We ran DFT (PBEsol) on Ni substituting for In in zinc-blende indium phosphide (defect charge -1, spin magnetic moment 2 μB) (remark: its small supercell probably lowers the symmetry; from a small supercell, whose images affect the defect strongly) and found that its shortest Ni–P distance around Ni (×4) is 2.25 Å.